Simulation summary

Within r2SCAN+rVV10, Sn3O2 (P2) is found to have an average volume per atom of 21.4 Å³ per atom.
Within DFT-r2SCAN, LaBiFe2O6 (R3) is found to have a mass density of 7.53 g/cm^3, an energy relative to competing phases of 15 meV/atom and an E_coh of 5.38 eV atom⁻¹.
Within r2SCAN+rVV10, Pt3SrSe4 (Pm-3n) is found to have a mass density of 9.57 g/cm^3, an energy relative to competing phases of 124 meV/atom, an E_coh of 4.65 eV atom⁻¹ and a Fermi-level density of states of 0.04 per eV per atom.
Cr2Fe2O9 (P-1) was studied in r2SCAN+U+rVV10, where its compression modulus equals 74 GPa.
TiNi2BiO6 (R-3) was studied in r2SCAN+U+rVV10, where its largest atomic magnetic moment equals 1.70 μB, its saturation magnetization equals 0.00 T and its energy of the lowest non-ferromagnetic order relative to the ferromagnetic state equals -13 meV per magnetic atom.
Within r2SCAN+rVV10, AlSe (P6_3/mmc) is found to have a total magnetic moment per atom of 0.00 Bohr magnetons per atom.
Within a photovoltaic cell's simulation (drift-diffusion, with HSE06's gap and AMSET on r2SCAN's bands), ZnTe (F-43m) is found to have a PCE under a 520 nm laser of 61.4 %, a PV cell fill factor under monochromatic laser light at 520 nm of 87 %, an I_sc per watt of incident laser power at 520 nm of 411 mA/W and an open-circuit voltage under 520 nm laser illumination of 1.72 V.
Within DFT-r2SCAN, Sc2Mn5 (C2) is found to have an average volume per atom of 16.5 Å³ per atom.